DFT results

TiMoAs2 (Pmc2_1) by r2SCAN meta-GGA -> ΔEf -0.66 eV atom⁻¹
Mg2CrO4 (Fd-3m) by DFT (PBE) -> ΔEf -2.30 eV atom⁻¹